gallium nitride (GaN), ε_biax = +1.6% in the (11-20) plane / PBEsol (remark: doubtful) / ⟨σ∥⟩ (tension positive): 6.234 GPa